Simulation summary

According to r²SCAN+SOC, a neutral N vacancy in MoN in Pm-3m (24-atom cell, Mo-rich) has a formation energy of 1.81 eV. According to M08-SO, monoclinic Al7As3P4 in C2 has a calculated widest DOS gap near the Fermi level E_F of 4.079 eV and a calculated energy of the lowest unoccupied state relative to the highest occupied state of 4.079 eV. At the r2SCAN level, Ir3PtAl4 in Pmmm shows a ρ of 13.33 g/cm^3, a mean nearest-neighbour distance of 2.600 Å and an average distance d_avg from Ir to the 14 nearest atoms of 2.789 Å. According to WC, Cu3AsS4 in I-42m has a density of states within about 0.4 eV of the Fermi energy of 0.238 states/eV per atom.